Cs2RbCuF6 (space group Fm-3m); r²SCAN+U; volume 18.9 Å³/atom
La2NiBi (space group Pnma); r²SCAN+rVV10; volume 28.7 Å³/atom
scheelite-type YVO4 (space group I4_1/a), (114) surface; r²SCAN+U; surface energy 1.00 J/m2
Ti12Ta6B36H (space group Cm), no spin; DFT (r2SCAN); volume 8.6 Å³/atom
VNiPt (space group Ama2); DFT (r2SCAN); volume 12.9 Å³/atom
ReO2(AsO4) (space group P-1); hybrid DFT (HSE06); theoretical least direct gap 4.38 eV; theoretical band gap with spin-orbit coupling 4.23 eV
TlGaO3 (space group Pnma); a fit to the RPA's screening (on r²SCAN's bands); inverse range of the screening 1.43 Å⁻¹
HfMnBi (space group P4/nmm); DFT (r2SCAN); largest atomic moment 3.64 μB; magnetisation 0.00 T; size of the spin polarisation at Fermi level 0.00 %; lead of parallel spins over the best other order -4.2 meV per magnetic atom
Ba2TiO4 (space group P2_1/c); hybrid DFT (HSE06); theoretical band gap 5.76 eV
Cs3TlLa4Ta4WO21 (space group Pm); DFT (PBEsol); net moment 0.00 μB/atom
Li9In2N5 (space group P-1); DFT (r2SCAN); net moment 0.00 μB/atom
Sr3BiN (space group Pm-3m); hybrid DFT (HSE06); complexity factor of the holes in HSE06 1.7; hole mass in HSE06, in the lightest direction 0.18 mₑ; hole mass in HSE06, in the heaviest direction 0.18 mₑ; least vertical distance from the holes' band to the next, near its edge, in HSE06 0.00 eV; assured complexity factor of the holes in HSE06 1.7; assured density-of-states mass of the holes in HSE06 0.26 mₑ
ScPd3 (space group P6_3/mmc); DFT (r2SCAN); net moment 0.00 μB/atom
InAs3O9 (space group P2_1/c); hybrid DFT (HSE06); theoretical least direct gap 4.82 eV; theoretical band gap with spin-orbit coupling 4.70 eV
Na3InV2O8 (space group Pnnm); DFT (r2SCAN); bulk modulus 80 GPa
In7BAs8S32 (space group P-4); r²SCAN+rVV10; net moment 0.00 μB/atom
MgCu4In (space group F-43m); DFT (r2SCAN); bulk modulus 114 GPa
Sr4PbO5 (space group I4); HSEsol; theoretical least direct gap 4.01 eV; theoretical band gap with spin-orbit coupling 3.48 eV; density 6.32 g/cm³; energy above competing phases 19 meV/atom
Ba4Sr4Y4Al3SiO17N2F (space group Cm); DFT (r2SCAN); bulk modulus 112 GPa
Na2HfMoO6 (space group P21/c); DFT (r2SCAN); electronic permittivity by r2SCAN 5.45
In7AlAs8 (space group F-43m); r²SCAN+rVV10; bulk modulus 62 GPa
Cs3Li2CuSeS2 (space group Pmma); rev-vdW-DF2; volume 28.7 Å³/atom
La2PtGe (space group P2_1/m), (012) surface; DFT (r2SCAN); work function 3.15 eV
Ni2Ir3Zn3 (space group P4/mmm); DFT (PBEsol); net moment 0.00 μB/atom